Computed values

* RhNb15 in Pm-3m, #221, Sc(Nb) defect (site 4 of 4), 1 in every 30 substituted: PET-MAD-S 1.6 (machine-learned potential) substitution energy 0.2 eV